First-principles data

formula & case & functional & remark & Zn 1s binding energy shift without final-state effects, relative to the Zn average in the defect-free film [eV] & initial-state Zn 1s core-level binding energy shift relative to the same atom in the defect-free structure [eV] \\
\hline
underdense amorphous InGaZnO4 of density 5.53 g/cm³ & Zn atom (bonded to 4 O; 2.50 Å from the defect) at interstitial H (charge +1; as a hydroxyl; nearest metals Ga at 2.3 Å, Ga at 2.3 Å, Zn at 2.5 Å, In at 2.9 Å and In at 3.0 Å) & r2SCAN & not checked against measurements; a learned potential made the glass; includes a lasting rearrangement of the glass; without the cell's charged background, about 0.2 eV higher per unit of positive charge; with the core hole its sign may differ & -0.28 & 0.13 \\